DFT-r2SCAN gives a (001)-oriented surface of IrPTe (Pbca, orthorhombic) (12.2 Å film) a surface energy σ of 0.7 J m⁻². DFT-PBEsol predicts that a (100)-oriented surface of PtGaSi (P4/nmm, tetragonal) (10.2 Å film) has a surface energy σ of 1.3 J m⁻². MACE-MPA-0 (machine-learned potential) gives a (010)-oriented surface of Sr$_{2}$Au$_{3}$Ag (Cm, monoclinic) (9.4 Å film) a surface energy σ of 0.6 J m⁻². vdW-DF-C09 predicts that a (101)-oriented surface of Hf$_{5}$MoRu$_{4}$ (P4/mmm, tetragonal) (9.5 Å film) (remark: doubtful: it includes the strain energy of another functional's geometry) has a surface energy σ of 3.3 J m⁻². PET-OMat-S (machine-learned potential) predicts that a (110)-oriented surface of BaPdGe (P2$_{1}$3, cubic) (14.3 Å film) has a surface energy σ of 0.6 J m⁻². PET-OMat-S (machine-learned potential) gives a (010)-oriented surface of CaLa$_{2}$Ni$_{4}$Ga$_{2}$ (C2/m, monoclinic) (6.2 Å film) a surface energy σ of 1.0 J m⁻². SevenNet-0 (machine-learned potential) gives the (10-10) surface of Ni5Si (P-62m) (14.7 Å film) a surface energy σ of 1.9 J m⁻². DFT-r2SCAN predicts that the (110) surface of Sc2HfPd3Ge3 (Amm2) (5.5 Å film) has a surface energy σ of 1.9 J m⁻².